r2SCAN+rVV10 predicts that perovskite-type SrTiO₃ ((110) film clamped to the lattice of SrNbO3, space group Cc, pseudocubic axes a ≤ b) (remark: this method missed its lab check; the cell is polar, so this may be a frozen ferroelectric's response; r2SCAN+rVV10 missed a lab check of how strain shifts anatase's soft mode; omits the quantum motion that keeps real SrTiO3 non-polar) has a polar soft-mode frequency ωSM along a of 114 cm⁻¹, a soft TO mode frequency for E ∥ b of 114 cm⁻¹, a soft phonon frequency for polarization along c of 66 cm⁻¹, a relative weight of the soft mode in the phonon part of the permittivity (E ∥ a) of 0.24, a soft-mode fraction of the ionic dielectric tensor component ε_ion,bb of 0.24 and a soft-mode share of the c-axis lattice permittivity of 0.27.